Relaxed structures from a DFT study of these cases:
- bis(acetylacetonato)dicarbonylruthenium adsorbed on amorphous Si3N4 with 4.3 NH2 and 4.3 NH per nm²
- the reaction N-H* + Ru(acac)2(CO)2 → N-Ru(acac)(CO)2* + Hacac (Ru(acac)2(CO)2 = bis(acetylacetonato)dicarbonylruthenium) on amorphous Si3N4 with 4.3 NH2 and 4.3 NH per nm²
- the reaction Ru(acac)2(CO)2 → RuC12H14O6* (in which the surface's Si-N bond parts; Ru(acac)2(CO)2 = bis(acetylacetonato)dicarbonylruthenium) on amorphous Si3N4 with 4.3 NH2 and 4.3 NH per nm²
- the reaction Ru(acac)2(CO)2 → Ru(acac)2(CO)* + CO (Ru(acac)2(CO)2 = bis(acetylacetonato)dicarbonylruthenium) on amorphous Si3N4 with 4.3 NH2 and 4.3 NH per nm²

They can include metastable forms and reference structures, such as a clean host or a free molecule. Learned potentials proposed many of the starting structures, and made any amorphous part.

A slab (C7H62N92O4RuSi62), relaxed in r2SCAN+rVV10 with the first 78 atoms held:
228
Lattice="14.8504 0 0 -0.2059 15.6823 0 0 0 32.5" pbc="T T F"
H 13.02 4.703 6
H 5.492 12.544 6
H 11.577 2.737 6.169
H 2.224 5.796 6.18
H 4.048 10.578 6.169
H 9.546 13.637 6.18
H 4.895 0.087 6.398
H 6.408 2.757 6.418
H 12.217 7.928 6.398
H 13.73 10.598 6.418
H 0.223 4.558 6.589
H 7.545 12.399 6.589
H 4.157 3.87 6.727
H 11.479 11.711 6.727
H 0.017 7.137 6.786
H 7.34 14.978 6.786
Si 12.192 3.86 6.898
Si 4.664 11.701 6.898
H 9.923 7.277 7.009
H 2.395 15.118 7.009
H 13.265 0.943 7.178
H 5.736 8.784 7.178
N 12.342 7.451 7.282
N 4.814 15.292 7.282
H 1.965 1.413 7.474
N 8.97 2.868 7.483
N 0.587 4.529 7.536
Si 2.178 5.07 7.478
H 9.287 9.254 7.474
N 1.441 10.709 7.483
N 7.909 12.37 7.536
Si 9.501 12.911 7.478
N 3.631 4.099 7.553
H 8.647 6.42 7.608
H 5.314 6.986 7.606
N 10.953 11.94 7.553
H 1.118 14.262 7.608
H 12.636 14.827 7.606
Si 7.124 2.7 7.714
N 10.98 4.927 7.706
Si 14.446 10.541 7.714
N 3.452 12.768 7.706
N 5.484 6.014 7.828
N 12.807 13.855 7.828
Si 10.975 6.671 7.867
Si 13.918 7.426 7.882
Si 3.447 14.512 7.867
Si 6.389 15.267 7.882
N 8.33 5.551 8.019
N 0.802 13.392 8.019
N 13.073 3.293 8.275
N 5.545 11.134 8.275
N 2.119 1.667 8.433
Si 9.514 4.366 8.401
N 9.441 9.508 8.433
Si 1.986 12.207 8.401
N 6.909 1.189 8.522
Si 13.011 1.568 8.501
N 14.232 9.03 8.522
Si 5.483 9.41 8.501
Si 4.238 5.205 8.708
Si 11.56 13.046 8.708
Si 14.318 4.451 8.774
Si 6.811 5.541 8.783
N 2.79 6.118 8.839
Si 6.79 12.292 8.774
Si 14.133 13.382 8.783
N 10.112 13.959 8.839
Si 9.845 1.893 8.914
N 6.641 3.792 8.904
Si 2.317 9.734 8.914
N 13.964 11.633 8.904
N 11.346 1.037 8.985
N 3.818 8.878 8.985
N 14.023 6.166 9.137
N 6.495 14.007 9.137
N 10.729 7.092 9.543
N 3.201 14.934 9.543
Si 3.138 1.027 9.631
N 14.391 1.181 9.558
Si 0.967 2.203 9.616
Si 10.437 8.852 9.644
N 6.856 9.006 9.554
Si 8.272 10.033 9.606
N 9.849 3.392 9.783
Si 2.901 7.544 9.844
N 2.304 11.231 9.787
Si 10.227 15.386 9.846
N 9.03 0.709 9.895
N 1.495 8.559 9.9
N 4.625 1.679 9.997
Si 5.54 3.095 10.038
N 0.452 3.799 9.998
N 11.905 9.552 10.019
Si 12.845 10.939 10.001
N 7.77 11.632 9.993
Si 7.382 1.082 10.216
Si 14.693 8.912 10.218
N 4.676 4.534 10.342
N 6.417 6.389 10.313
N 12.002 12.38 10.339
N 13.735 14.254 10.29
N 2.151 1.874 10.81
Si 13.813 6.321 10.824
N 9.435 9.688 10.813
Si 6.292 14.179 10.829
Si 14.522 0.047 10.893
Si 6.991 7.874 10.9
N 6.781 2.474 11.097
Si 11.039 6.285 11.121
Si 3.518 14.096 11.1
N 13.677 7.926 11.221
N 13.975 10.273 11.155
N 6.365 0.105 11.255
N 12.517 5.329 11.3
N 5.006 13.159 11.284
Si 10.18 3.424 11.437
Si 2.634 11.249 11.446
Si 5.721 5.369 11.507
N 3.515 7.369 11.46
Si 13.083 13.21 11.473
N 10.844 15.2 11.471
Si 4.936 1.015 11.615
Si 0.707 4.336 11.631
N 0.404 5.971 11.602
N 8.436 7.295 11.605
Si 12.319 8.905 11.617
Si 8.017 12.168 11.622
N 7.739 13.811 11.603
N 0.913 15.152 11.591
N 11.698 2.651 11.79
N 9.969 5.102 11.753
N 4.154 10.483 11.788
N 2.455 12.927 11.756
N 11.092 7.732 12.144
N 3.559 15.508 12.141
N 9.632 12.133 12.232
N 13.695 0.744 12.266
Si 11.952 0.952 12.275
Si 2.692 2.66 12.273
N 2.308 4.325 12.257
N 6.164 8.594 12.258
Si 4.42 8.779 12.274
Si 9.937 10.454 12.283
N 14.534 12.588 12.259
Si 12.728 3.939 12.385
N 7.164 4.746 12.358
Si 8.519 5.769 12.418
Si 5.195 11.769 12.37
Si 1.015 13.624 12.392
N 9.085 2.667 12.513
Si 7.441 3.068 12.541
H 0.554 6.466 12.479
N 1.525 10.507 12.524
Si 10.445 13.728 12.535
H 7.884 14.287 12.49
N 4.341 2.331 12.587
N 14.39 3.455 12.575
Si 3.108 5.924 12.556
Si -0.119 10.909 12.566
H 12.034 11.113 12.601
N 6.858 11.289 12.572
N 11.641 10.175 12.732
Si 2.149 0.108 12.833
N 4.761 5.658 12.894
Si 9.458 7.924 12.853
N 12.085 13.31 12.854
H 1.871 9.753 13.107
H 9.471 2.038 13.205
N 1.628 1.685 13.323
Si 14.709 1.878 13.272
N 8.922 9.499 13.335
Si 7.154 9.706 13.28
H 4.807 2.602 13.446
H 5.119 5.252 13.745
N 2.138 6.512 13.832
H 12.52 13.377 13.763
N 11.39 0.989 13.924
N 8.992 6.607 13.866
N 3.855 8.814 13.915
N 9.53 14.311 13.851
N 1.467 14.465 13.853
N 6.753 2.503 14.031
N 12.204 4.253 14.011
N 14.038 10.371 14.026
N 4.675 12.088 13.998
H 11.277 4.656 14.092
H 3.753 12.501 14.082
H 2.343 7.423 14.221
H 9.747 15.236 14.204
H 6.878 1.523 14.254
H 11.499 1.931 14.292
H 3.942 9.752 14.297
H 1.748 5.859 14.494
H 4.333 8.174 14.539
H 11.891 0.369 14.552
H 12.832 4.829 14.559
H 5.326 12.625 14.556
H 9.255 13.653 14.566
H 1.999 14.087 14.622
H 9.511 6.262 14.658
H 7.017 3.051 14.84
Ru 12.261 10.011 14.814
H 14.681 10.422 14.816
N 14.217 1.742 14.908
N 6.695 9.569 14.917
H 13.454 2.326 15.221
H 5.887 10.074 15.247
C 11.623 8.361 15.255
O 11.423 7.253 15.496
C 10.689 10.715 15.507
H 0.132 1.785 15.564
H 7.463 9.662 15.568
O 9.768 11.291 15.888
O 13.388 10.195 16.523
H 14.537 12.438 17.23
C 13.198 10.823 17.644
O 10.811 8.979 17.66
H 0.428 11.061 18.032
C 14.382 11.684 18.007
C 10.987 9.889 18.473
C 12.121 10.773 18.5
H 14.263 12.176 18.971
H 12.177 11.439 19.353
H 9.156 9.391 19.471
H 9.564 11.126 19.519
C 9.965 10.111 19.573
H 10.428 10.003 20.556

A slab (C11H70N92O5RuSi62), relaxed in r2SCAN+rVV10 with the first 78 atoms held:
241
Lattice="14.8504 0 0 -0.2059 15.6823 0 0 0 32.5" pbc="T T F"
H 13.02 4.703 6
H 5.492 12.544 6
H 11.577 2.737 6.169
H 2.224 5.796 6.18
H 4.048 10.578 6.169
H 9.546 13.637 6.18
H 4.895 0.087 6.398
H 6.408 2.757 6.418
H 12.217 7.928 6.398
H 13.73 10.598 6.418
H 0.223 4.558 6.589
H 7.545 12.399 6.589
H 4.157 3.87 6.727
H 11.479 11.711 6.727
H 0.017 7.137 6.786
H 7.34 14.978 6.786
Si 12.192 3.86 6.898
Si 4.664 11.701 6.898
H 9.923 7.277 7.009
H 2.395 15.118 7.009
H 13.265 0.943 7.178
H 5.736 8.784 7.178
N 12.342 7.451 7.282
N 4.814 15.292 7.282
H 1.965 1.413 7.474
N 8.97 2.868 7.483
N 0.587 4.529 7.536
Si 2.178 5.07 7.478
H 9.287 9.254 7.474
N 1.441 10.709 7.483
N 7.909 12.37 7.536
Si 9.501 12.911 7.478
N 3.631 4.099 7.553
H 8.647 6.42 7.608
H 5.314 6.986 7.606
N 10.953 11.94 7.553
H 1.118 14.262 7.608
H 12.636 14.827 7.606
Si 7.124 2.7 7.714
N 10.98 4.927 7.706
Si 14.446 10.541 7.714
N 3.452 12.768 7.706
N 5.484 6.014 7.828
N 12.807 13.855 7.828
Si 10.975 6.671 7.867
Si 13.918 7.426 7.882
Si 3.447 14.512 7.867
Si 6.389 15.267 7.882
N 8.33 5.551 8.019
N 0.802 13.392 8.019
N 13.073 3.293 8.276
N 5.545 11.134 8.276
N 2.119 1.667 8.433
Si 9.514 4.366 8.401
N 9.441 9.508 8.433
Si 1.986 12.207 8.401
N 6.909 1.189 8.522
Si 13.011 1.568 8.501
N 14.232 9.03 8.522
Si 5.483 9.41 8.501
Si 4.238 5.205 8.708
Si 11.56 13.046 8.708
Si 14.318 4.451 8.774
Si 6.811 5.541 8.783
N 2.79 6.118 8.84
Si 6.79 12.292 8.774
Si 14.133 13.382 8.783
N 10.112 13.959 8.84
Si 9.845 1.893 8.914
N 6.641 3.792 8.904
Si 2.317 9.734 8.914
N 13.964 11.633 8.904
N 11.346 1.037 8.985
N 3.818 8.878 8.985
N 14.023 6.166 9.137
N 6.495 14.007 9.137
N 10.729 7.092 9.543
N 3.201 14.934 9.543
Si 3.14 1.027 9.627
N 14.39 1.172 9.556
Si 0.964 2.195 9.615
Si 10.447 8.86 9.648
N 6.857 9.004 9.563
Si 8.275 10.031 9.614
N 9.857 3.391 9.783
Si 2.901 7.544 9.836
N 2.332 11.231 9.79
Si 10.228 15.39 9.828
N 9.029 0.709 9.892
N 1.5 8.55 9.889
N 4.623 1.685 10.003
Si 5.547 3.095 10.044
N 0.445 3.791 10
N 11.918 9.547 10.027
Si 12.868 10.938 10.034
N 7.775 11.629 9.987
Si 7.382 1.083 10.217
Si 14.707 8.927 10.216
N 4.685 4.539 10.346
N 6.448 6.378 10.323
N 11.996 12.373 10.334
N 13.724 14.241 10.307
N 2.148 1.864 10.807
Si 13.806 6.338 10.822
N 9.43 9.691 10.844
Si 6.265 14.183 10.824
Si 14.515 0.035 10.889
Si 6.995 7.87 10.906
N 6.802 2.487 11.094
Si 11.035 6.26 11.101
N 14.097 10.316 11.094
Si 3.485 14.093 11.099
N 13.683 7.946 11.234
N 6.355 0.111 11.253
N 12.519 5.32 11.282
N 4.973 13.161 11.264
Si 10.184 3.416 11.439
N 10.856 15.218 11.44
Si 5.733 5.366 11.516
N 3.514 7.36 11.453
Si 2.64 11.254 11.459
Si 13.025 13.221 11.498
Si 4.921 1.004 11.618
Si 0.707 4.339 11.624
N 0.401 5.975 11.595
Si 12.277 8.865 11.623
Si 8.028 12.178 11.608
N 7.704 13.806 11.588
N 0.897 15.146 11.604
N 9.958 5.096 11.747
N 8.431 7.332 11.663
N 11.712 2.651 11.791
N 4.172 10.5 11.842
N 2.412 12.933 11.758
N 11.099 7.675 12.129
N 3.542 15.504 12.145
N 2.311 4.321 12.236
N 9.634 12.175 12.222
N 13.696 0.752 12.258
Si 11.946 0.949 12.255
Si 2.694 2.656 12.261
N 6.152 8.576 12.263
Si 4.395 8.78 12.274
Si 10.039 10.522 12.252
N 14.465 12.591 12.334
Si 12.732 3.957 12.385
N 7.173 4.753 12.389
Si 8.529 5.783 12.437
Si 5.21 11.82 12.392
Si 0.969 13.618 12.414
N 9.096 2.662 12.522
Si 7.453 3.067 12.546
Si 3.107 5.913 12.541
H 0.525 6.472 12.469
N 1.537 10.495 12.525
Si 10.414 13.784 12.51
H 7.871 14.279 12.476
N 4.343 2.33 12.585
N 14.4 3.469 12.594
N 11.696 10.194 12.609
Si -0.108 10.905 12.556
N 6.88 11.288 12.559
Si 2.135 0.107 12.837
N 4.758 5.657 12.895
Si 9.521 7.937 12.876
N 12.055 13.503 12.896
Si 14.7 1.877 13.227
H 9.505 2.056 13.224
Si 7.126 9.72 13.231
H 1.957 9.864 13.201
N 1.622 1.696 13.314
N 9.009 9.555 13.428
H 4.8 2.584 13.454
H 11.817 10.074 13.608
H 12.282 12.81 13.598
H 5.098 5.218 13.738
N 9.384 14.409 13.73
N 11.358 0.932 13.897
N 2.161 6.434 13.868
N 9.042 6.612 13.887
N 3.746 8.75 13.887
N 4.806 12.443 13.947
N 1.441 14.475 13.871
N 6.756 2.486 14.028
N 12.24 4.44 13.969
H 3.921 12.926 14.024
H 11.259 4.646 14.103
N 14.178 10.268 14.052
H 9.565 15.352 14.051
H 6.873 1.5 14.228
H 2.085 7.392 14.165
H 1.548 5.79 14.338
H 11.643 0.101 14.405
H 11.751 1.724 14.397
H 3.95 7.899 14.401
H 13.687 7.873 14.431
H 4.169 9.51 14.411
H 13.382 10.659 14.536
H 9.163 13.787 14.493
H 9.612 6.242 14.633
H 1.98 14.09 14.632
H 12.59 3.856 14.719
H 0.051 10.046 14.721
H 4.956 11.826 14.734
N 14.07 1.792 14.841
H 7.031 3.015 14.846
N 6.382 9.685 14.773
H 12.823 6.407 14.856
H 13.915 0.839 15.148
O 11.217 8.477 15.084
H 6.22 8.762 15.154
C 13.247 7.327 15.27
O 11.186 11.267 15.313
H 13.059 13.13 15.395
H 14.697 2.224 15.51
H 6.841 10.266 15.469
Ru 9.711 9.738 15.607
C 12.177 8.177 15.874
H 14.026 7.083 15.992
C 11.152 12.325 16.03
H 6.892 13.401 15.978
O 8.371 11.228 16.066
C 8.624 8.414 16.185
C 12.48 12.974 16.308
C 8.691 12.388 16.478
C 9.996 12.897 16.57
O 7.976 7.604 16.704
H 12.375 13.923 16.831
H 13.061 12.291 16.936
C 7.525 13.254 16.86
H 10.108 13.854 17.061
C 12.29 8.586 17.211
H 7.835 14.223 17.245
O 10.361 9.968 17.519
H 6.918 12.74 17.608
H 13.159 8.224 17.742
C 11.426 9.415 17.939
C 11.748 9.728 19.375
H 11.826 10.81 19.498
H 12.671 9.257 19.706
H 10.924 9.395 20.007

A slab (C11H70N92O5RuSi62), relaxed in r2SCAN+rVV10 with the first 78 atoms held:
241
Lattice="14.8504 0 0 -0.2059 15.6823 0 0 0 32.5" pbc="T T F"
H 13.02 4.703 6
H 5.492 12.544 6
H 11.577 2.737 6.169
H 2.224 5.796 6.18
H 4.048 10.578 6.169
H 9.546 13.637 6.18
H 4.895 0.087 6.398
H 6.408 2.757 6.418
H 12.217 7.928 6.398
H 13.73 10.598 6.418
H 0.223 4.558 6.589
H 7.545 12.399 6.589
H 4.157 3.87 6.727
H 11.479 11.711 6.727
H 0.017 7.137 6.786
H 7.34 14.978 6.786
Si 12.192 3.86 6.898
Si 4.664 11.701 6.898
H 9.923 7.277 7.009
H 2.395 15.118 7.009
H 13.265 0.943 7.178
H 5.736 8.784 7.178
N 12.342 7.451 7.282
N 4.814 15.292 7.282
H 1.965 1.413 7.474
N 8.97 2.868 7.483
N 0.587 4.529 7.536
Si 2.178 5.07 7.478
H 9.287 9.254 7.474
N 1.441 10.709 7.483
N 7.909 12.37 7.536
Si 9.501 12.911 7.478
N 3.631 4.099 7.553
H 8.647 6.42 7.608
H 5.314 6.986 7.606
N 10.953 11.94 7.553
H 1.118 14.262 7.608
H 12.636 14.827 7.606
Si 7.124 2.7 7.714
N 10.98 4.927 7.706
Si 14.446 10.541 7.714
N 3.452 12.768 7.706
N 5.484 6.014 7.828
N 12.807 13.855 7.828
Si 10.975 6.671 7.867
Si 13.918 7.426 7.882
Si 3.447 14.512 7.867
Si 6.389 15.267 7.882
N 8.33 5.551 8.019
N 0.802 13.392 8.019
N 13.073 3.293 8.276
N 5.545 11.134 8.276
N 2.119 1.667 8.433
Si 9.514 4.366 8.401
N 9.441 9.508 8.433
Si 1.986 12.207 8.401
N 6.909 1.189 8.522
Si 13.011 1.568 8.501
N 14.232 9.03 8.522
Si 5.483 9.41 8.501
Si 4.238 5.205 8.708
Si 11.56 13.046 8.708
Si 14.318 4.451 8.774
Si 6.811 5.541 8.783
N 2.79 6.118 8.84
Si 6.79 12.292 8.774
Si 14.133 13.382 8.783
N 10.112 13.959 8.84
Si 9.845 1.893 8.914
N 6.641 3.792 8.904
Si 2.317 9.734 8.914
N 13.964 11.633 8.904
N 11.346 1.037 8.985
N 3.818 8.878 8.985
N 14.023 6.166 9.137
N 6.495 14.007 9.137
N 10.729 7.092 9.543
N 3.201 14.934 9.543
Si 3.14 1.027 9.627
N 14.39 1.172 9.555
Si 0.964 2.195 9.615
Si 10.447 8.86 9.648
N 6.857 9.004 9.563
Si 8.275 10.032 9.614
N 9.857 3.391 9.783
Si 2.9 7.544 9.836
N 2.332 11.231 9.79
Si 10.227 15.39 9.828
N 9.029 0.709 9.891
N 1.5 8.55 9.889
N 4.623 1.685 10.004
Si 5.547 3.096 10.044
N 0.445 3.791 10
N 11.917 9.547 10.028
Si 12.868 10.939 10.034
N 7.775 11.629 9.987
Si 7.382 1.084 10.217
Si 14.706 8.927 10.216
N 4.684 4.539 10.345
N 6.447 6.379 10.322
N 11.996 12.373 10.335
N 13.724 14.241 10.307
N 2.148 1.864 10.807
Si 13.805 6.338 10.821
N 9.43 9.69 10.844
Si 6.266 14.183 10.824
Si 14.515 0.035 10.889
Si 6.995 7.87 10.905
N 6.801 2.487 11.095
Si 11.035 6.259 11.101
N 14.097 10.316 11.094
Si 3.486 14.094 11.099
N 13.682 7.946 11.234
N 6.355 0.111 11.253
N 12.518 5.319 11.28
N 4.974 13.161 11.265
Si 10.183 3.415 11.44
N 10.856 15.218 11.44
Si 5.731 5.367 11.515
N 3.514 7.36 11.453
Si 2.64 11.254 11.459
Si 13.026 13.222 11.499
Si 4.922 1.005 11.618
Si 0.706 4.339 11.623
N 0.4 5.975 11.595
Si 12.276 8.864 11.623
Si 8.028 12.178 11.609
N 7.705 13.806 11.589
N 0.897 15.147 11.604
N 9.957 5.096 11.746
N 8.431 7.331 11.661
N 11.712 2.65 11.792
N 4.172 10.5 11.841
N 2.413 12.934 11.758
N 11.098 7.673 12.129
N 3.542 15.504 12.144
N 2.311 4.321 12.236
N 9.635 12.174 12.223
N 13.696 0.752 12.258
Si 11.946 0.948 12.256
Si 2.694 2.656 12.261
N 6.152 8.575 12.263
Si 4.395 8.779 12.273
Si 10.039 10.521 12.253
N 14.466 12.591 12.334
Si 12.732 3.957 12.384
N 7.172 4.754 12.386
Si 8.528 5.783 12.435
Si 5.21 11.819 12.391
Si 0.97 13.618 12.414
N 9.094 2.659 12.521
Si 7.452 3.069 12.546
Si 3.106 5.913 12.541
H 0.524 6.471 12.47
N 1.537 10.498 12.527
Si 10.415 13.783 12.511
H 7.872 14.28 12.476
N 4.343 2.331 12.585
N 14.4 3.468 12.593
N 11.695 10.191 12.613
Si -0.108 10.905 12.556
N 6.88 11.288 12.559
Si 2.135 0.107 12.837
N 4.757 5.657 12.895
Si 9.52 7.936 12.875
N 12.057 13.505 12.896
Si 14.7 1.877 13.226
H 9.505 2.06 13.227
Si 7.126 9.72 13.231
H 1.954 9.859 13.197
N 1.622 1.696 13.314
N 9.009 9.553 13.428
H 4.797 2.582 13.457
H 11.809 10.061 13.612
H 12.289 12.822 13.606
H 5.097 5.215 13.737
N 9.386 14.406 13.733
N 11.359 0.93 13.898
N 2.159 6.434 13.867
N 9.041 6.612 13.885
N 3.744 8.75 13.886
N 4.805 12.44 13.948
N 1.441 14.475 13.871
N 6.756 2.499 14.034
N 12.241 4.445 13.967
H 3.917 12.915 14.027
H 11.263 4.663 14.098
N 14.181 10.265 14.052
H 9.564 15.347 14.057
H 2.084 7.392 14.167
H 6.886 1.518 14.251
H 1.548 5.789 14.338
H 11.642 0.097 14.403
H 11.755 1.72 14.399
H 3.948 7.901 14.401
H 4.164 9.512 14.41
H 13.705 7.887 14.463
H 13.374 10.643 14.529
H 9.158 13.779 14.491
H 9.608 6.241 14.632
H 1.983 14.09 14.63
H 12.585 3.861 14.72
H 0.057 10.07 14.726
H 4.96 11.822 14.733
N 14.069 1.793 14.84
H 7.014 3.047 14.845
H 12.829 6.414 14.843
N 6.38 9.683 14.772
H 13.918 0.839 15.147
O 11.214 8.468 15.09
H 6.218 8.76 15.151
C 13.248 7.324 15.283
O 11.184 11.25 15.325
H 13.095 13.027 15.413
H 14.694 2.228 15.509
H 6.839 10.263 15.469
Ru 9.704 9.726 15.612
C 12.17 8.165 15.885
H 14.014 7.064 16.013
C 11.147 12.313 16.033
H 6.875 13.376 16.011
O 8.366 11.217 16.073
C 8.618 8.396 16.18
C 12.473 12.968 16.307
C 8.687 12.375 16.488
C 9.991 12.886 16.574
O 7.966 7.581 16.686
H 12.362 13.963 16.736
C 7.522 13.237 16.882
H 13.011 12.341 17.026
H 10.104 13.845 17.061
C 12.274 8.567 17.225
H 7.835 14.21 17.256
O 10.344 9.949 17.528
H 6.931 12.726 17.645
H 13.14 8.202 17.76
C 11.406 9.391 17.953
C 11.712 9.687 19.395
H 11.701 10.767 19.552
H 12.67 9.28 19.709
H 10.921 9.267 20.02

A slab (C12H70N92O6RuSi62), relaxed in r2SCAN+rVV10 with the first 78 atoms held:
243
Lattice="14.8504 0 0 -0.2059 15.6823 0 0 0 32.5" pbc="T T F"
H 13.02 4.703 6
H 5.492 12.544 6
H 11.577 2.737 6.169
H 2.224 5.796 6.18
H 4.048 10.578 6.169
H 9.546 13.637 6.18
H 4.895 0.087 6.398
H 6.408 2.757 6.418
H 12.217 7.928 6.398
H 13.73 10.598 6.418
H 0.223 4.558 6.589
H 7.545 12.399 6.589
H 4.157 3.87 6.727
H 11.479 11.711 6.727
H 0.017 7.137 6.786
H 7.34 14.978 6.786
Si 12.192 3.86 6.898
Si 4.664 11.701 6.898
H 9.923 7.277 7.009
H 2.395 15.118 7.009
H 13.265 0.943 7.179
H 5.736 8.784 7.179
N 12.342 7.451 7.282
N 4.814 15.292 7.282
H 1.965 1.413 7.474
N 8.97 2.868 7.483
N 0.587 4.529 7.536
Si 2.178 5.07 7.478
H 9.287 9.254 7.474
N 1.441 10.709 7.483
N 7.909 12.37 7.536
Si 9.501 12.911 7.478
N 3.631 4.099 7.553
H 8.647 6.42 7.608
H 5.314 6.986 7.606
N 10.953 11.94 7.553
H 1.118 14.262 7.608
H 12.636 14.827 7.606
Si 7.124 2.7 7.714
N 10.98 4.927 7.706
Si 14.446 10.541 7.714
N 3.452 12.768 7.706
N 5.484 6.014 7.828
N 12.807 13.855 7.828
Si 10.975 6.671 7.867
Si 13.918 7.426 7.882
Si 3.447 14.512 7.867
Si 6.389 15.267 7.882
N 8.33 5.551 8.019
N 0.802 13.392 8.019
N 13.073 3.293 8.275
N 5.545 11.134 8.275
N 2.119 1.667 8.433
Si 9.514 4.366 8.401
N 9.441 9.508 8.433
Si 1.986 12.207 8.401
N 6.909 1.189 8.522
Si 13.011 1.568 8.501
N 14.232 9.03 8.522
Si 5.483 9.409 8.501
Si 4.238 5.205 8.707
Si 11.56 13.046 8.707
Si 14.318 4.451 8.774
Si 6.811 5.541 8.783
N 2.79 6.118 8.839
Si 6.79 12.292 8.774
Si 14.133 13.382 8.783
N 10.112 13.959 8.839
Si 9.845 1.893 8.914
N 6.641 3.792 8.904
Si 2.317 9.735 8.914
N 13.963 11.633 8.904
N 11.346 1.037 8.985
N 3.818 8.878 8.985
N 14.023 6.166 9.137
N 6.495 14.007 9.137
N 10.729 7.092 9.543
N 3.201 14.934 9.543
Si 3.14 1.028 9.629
N 14.388 1.165 9.558
Si 0.961 2.192 9.617
Si 10.462 8.868 9.628
N 6.862 9.007 9.559
Si 8.285 10.035 9.617
N 9.851 3.393 9.785
Si 2.905 7.546 9.833
N 2.334 11.233 9.787
Si 10.225 15.387 9.837
N 9.028 0.708 9.89
N 1.501 8.548 9.89
N 4.624 1.686 10.002
Si 5.545 3.098 10.042
N 0.436 3.785 10.004
N 11.946 9.525 10.004
Si 12.868 10.937 10.041
N 7.771 11.632 9.998
Si 7.384 1.087 10.217
Si 14.706 8.924 10.216
N 4.677 4.536 10.344
N 6.424 6.383 10.319
N 12.002 12.375 10.345
N 13.746 14.226 10.317
N 2.15 1.87 10.807
Si 13.794 6.34 10.822
N 9.472 9.707 10.81
Si 6.273 14.187 10.824
Si 14.514 0.033 10.898
Si 6.99 7.87 10.895
N 6.794 2.487 11.093
Si 11.02 6.254 11.101
N 14.117 10.324 11.095
Si 3.498 14.103 11.103
N 6.36 0.114 11.254
N 12.506 5.32 11.274
N 13.681 7.951 11.257
N 4.984 13.168 11.274
Si 10.176 3.409 11.442
N 3.531 7.372 11.445
Si 2.664 11.258 11.446
Si 5.716 5.371 11.515
Si 13.047 13.21 11.511
N 10.843 15.209 11.456
Si 4.93 1.018 11.618
Si 0.695 4.336 11.628
N 0.381 5.967 11.591
N 8.431 7.306 11.619
Si 12.251 8.853 11.618
Si 8.03 12.183 11.622
N 7.719 13.817 11.593
N 0.899 15.153 11.619
N 11.707 2.649 11.783
N 9.953 5.088 11.763
N 4.191 10.504 11.821
N 2.43 12.936 11.761
N 3.551 15.516 12.143
N 2.301 4.335 12.242
N 11.081 7.664 12.15
N 9.634 12.172 12.244
N 13.689 0.749 12.264
Si 11.938 0.95 12.268
Si 2.694 2.671 12.26
N 6.168 8.588 12.262
Si 4.417 8.786 12.264
Si 10.017 10.506 12.263
Si 12.719 3.951 12.384
N 7.158 4.752 12.385
Si 8.516 5.778 12.428
H 0.575 6.485 12.442
Si 5.214 11.822 12.397
N 14.49 12.595 12.379
Si 0.995 13.627 12.427
N 9.081 2.635 12.504
Si 7.446 3.066 12.546
Si 3.1 5.932 12.531
N 1.566 10.488 12.509
Si -0.07 10.912 12.538
Si 10.431 13.769 12.541
H 7.861 14.308 12.47
N 4.344 2.347 12.58
N 14.389 3.465 12.604
N 11.667 10.176 12.589
N 6.877 11.304 12.585
Si 2.148 0.122 12.84
Si 9.468 7.955 12.843
N 4.747 5.669 12.902
N 12.082 13.506 12.899
Si 14.699 1.871 13.239
Si 7.172 9.719 13.223
H 1.984 9.899 13.222
N 1.627 1.708 13.313
H 9.507 2.098 13.251
N 8.949 9.542 13.319
H 4.771 2.565 13.474
H 12.118 10.411 13.466
H 5.053 5.154 13.715
H 12.412 13.024 13.723
N 2.1 6.531 13.778
N 9.469 14.339 13.833
N 11.338 0.976 13.901
N 8.997 6.637 13.882
N 3.81 8.784 13.894
N 1.475 14.484 13.881
N 6.76 2.497 14.035
N 12.163 4.364 13.964
H 11.471 5.096 14.033
N 14.1 10.344 14.038
N 4.785 12.396 13.963
H 2.167 7.468 14.144
H 3.864 12.788 14.089
H 9.54 15.284 14.177
H 6.942 1.536 14.295
H 14.33 9.388 14.284
H 11.662 1.825 14.362
H 1.55 5.92 14.357
H 4.015 7.95 14.436
H 4.235 9.56 14.391
H 8.963 13.7 14.423
H 11.635 0.19 14.467
H 13.473 7.116 14.493
H 9.544 6.245 14.634
H 2.05 14.109 14.62
H 12.86 4.436 14.69
H 6.925 3.092 14.835
N 6.535 9.632 14.836
H 14.335 10.935 14.827
H 5.063 11.827 14.751
N 14.11 1.746 14.859
H 13.915 0.791 15.133
H 6.379 8.676 15.137
H 14.774 2.124 15.526
H 7.161 10.063 15.508
O 3.576 4.195 15.561
C 13.216 7.143 15.558
H 12.171 6.861 15.662
H 13.349 8.169 15.91
H 2.864 10.14 16.157
C 2.927 4.828 16.267
C 14.138 6.24 16.324
O 0.514 6.597 16.312
H 4.384 9.55 16.811
H 12.566 4.926 16.86
C 13.628 5.106 16.956
O 2.95 7.525 17.121
C 3.364 9.827 17.078
H 12.801 2.658 17.53
Ru 1.958 5.773 17.547
C 2.628 8.643 17.64
C 14.356 4.14 17.667
H 3.371 10.666 17.771
O 0.747 4.158 17.942
C 13.616 2.943 18.194
H 14.304 2.109 18.325
C 1.669 8.874 18.636
C 3.225 5.223 18.785
O 0.812 6.683 19.004
H 1.559 9.898 18.961
H 13.196 3.191 19.172
C 0.841 7.93 19.251
O 4.007 4.895 19.556
H 13.712 8.099 20.003
C 14.722 8.377 20.307
H -0.083 9.448 20.488
H 0.083 7.842 21.235
